crystal & space group & functional & result \\
\hline
CuGa$_{5}$Se$_{8}$ & P$\bar{4}$2m & Boltzmann equation in the hybrid HSE06 & share of the lattice thermal conductivity that is tunnelling between modes at 300 K by the Boltzmann equation in HSE06 2.18 %; ratio of the best direction's lattice thermal conductivity to the worst's at 300 K by the Boltzmann equation in HSE06 1.77; lattice thermal conductivity in HSE06 at 300 K in the worst direction 3.96 W/(m K); mean width of the phonons, as a share of their frequency, at 300 K by the Boltzmann equation in HSE06 1.03 %; mean lattice thermal conductivity at 300 K by the Boltzmann equation in HSE06 5.99 W/(m K) \\
Ca2Ta2O7 & Fd-3m & Boltzmann equation in the hybrid HSE06 & share of the lattice thermal conductivity that is tunnelling between modes at 300 K by the Boltzmann equation in HSE06 22.00 %; ratio of the best direction's lattice thermal conductivity to the worst's at 300 K by the Boltzmann equation in HSE06 1.00; lattice thermal conductivity in its worst direction at 300 K by the Boltzmann equation in HSE06 3.02 W/(m K); mean width of the phonons, as a share of their frequency, at 300 K by the Boltzmann equation in HSE06 3.78 %; mean lattice thermal conductivity in HSE06 at 300 K 3.02 W/(m K) \\
antiperovskite Ca$_{3}$SbN & - & Boltzmann equation in the hybrid HSE06 & share of the lattice thermal conductivity that is tunnelling between modes at 300 K by the Boltzmann equation in HSE06 4.67 %; ratio of the best direction's lattice thermal conductivity to the worst's at 300 K by the Boltzmann equation in HSE06 1.00; lattice thermal conductivity in its worst direction at 300 K by the Boltzmann equation in HSE06 6.85 W/(m K); mean width of the phonons, as a share of their frequency, at 300 K by the Boltzmann equation in HSE06 1.66 %; mean lattice thermal conductivity at 300 K by the Boltzmann equation in HSE06 6.85 W/(m K); mean lattice thermal conductivity in HSE06 at 300 K in grains of 50 nm 4.4 W/(m K) \\
CuInGeSe$_{4}$ & I$\bar{4}$ & Boltzmann equation in the hybrid HSE06 & share of the lattice thermal conductivity that is tunnelling between modes at 300 K by the Boltzmann equation in HSE06 1.37 %; ratio of the best direction's lattice thermal conductivity to the worst's at 300 K by the Boltzmann equation in HSE06 1.60; lattice thermal conductivity in its worst direction at 300 K by the Boltzmann equation in HSE06 4.13 W/(m K); mean width of the phonons, as a share of their frequency, at 300 K by the Boltzmann equation in HSE06 1.95 %; mean lattice thermal conductivity in HSE06 at 300 K 4.96 W/(m K) \\
InAl$_{2}$N$_{3}$ & Cmc2$_{1}$ & Boltzmann equation in the hybrid HSE06 & share of the lattice thermal conductivity that is tunnelling between modes at 300 K by the Boltzmann equation in HSE06 0.29 %; ratio of the best direction's lattice thermal conductivity to the worst's at 300 K by the Boltzmann equation in HSE06 1.04; lattice thermal conductivity in its worst direction at 300 K by the Boltzmann equation in HSE06 65.69 W/(m K); mean width of the phonons, as a share of their frequency, in HSE06 at 300 K 0.4 %; mean lattice thermal conductivity in HSE06 at 300 K 67.41 W/(m K) \\
GaCrSbO$_{6}$ & P4$_{2}$nm & Boltzmann equation in the hybrid HSE06 & share of the lattice thermal conductivity that is tunnelling between modes at 300 K by the Boltzmann equation in HSE06 3.52 %; mean width of the phonons, as a share of their frequency, in HSE06 at 300 K 1.4 % \\
CuIn$_{2}$PS$_{2}$ & I$\bar{4}$m2 & Boltzmann equation in the hybrid HSE06 & share of the lattice thermal conductivity that is tunnelling between modes at 300 K by the Boltzmann equation in HSE06 1.13 %; ratio of the best direction's lattice thermal conductivity to the worst's at 300 K by the Boltzmann equation in HSE06 1.22; lattice thermal conductivity in its worst direction at 300 K by the Boltzmann equation in HSE06 7.30 W/(m K); mean width of the phonons, as a share of their frequency, at 300 K by the Boltzmann equation in HSE06 2.32 %; mean lattice thermal conductivity in HSE06 at 300 K 8.39 W/(m K) \\
Ca$_{4}$SbAsO & I4mm & Boltzmann equation in the hybrid HSE06 & share of the lattice thermal conductivity that is tunnelling between modes at 300 K by the Boltzmann equation in HSE06 4.54 %; ratio of the best direction's lattice thermal conductivity to the worst's at 300 K by the Boltzmann equation in HSE06 1.52; lattice thermal conductivity in its worst direction at 300 K by the Boltzmann equation in HSE06 2.59 W/(m K); mean width of the phonons, as a share of their frequency, in HSE06 at 300 K 2.0 %; mean lattice thermal conductivity at 300 K by the Boltzmann equation in HSE06 3.50 W/(m K) \\